Computed values

Q: What does r2SCAN give for a Zn atom (bonded to 5 O; 2.90 Å from the defect) at an O vacancy holding two H (charge +2; as one H on metal and a hydroxyl; the missing O was bonded to 1 In, 1 Ga and 1 Zn; nearest metals In at 2.0 Å, Ga at 2.0 Å, Zn at 2.5 Å, Zn at 2.9 Å and Ga at 2.9 Å) in melt-quenched amorphous InGaZnO4 (quench rate 3 K/ps) (remark: such values missed their lab check; a learned potential made the glass)?
A: The ⁶⁷Zn quadrupolar coupling constant C_Q is -15.3 MHz and the electric field gradient asymmetry parameter is 0.62.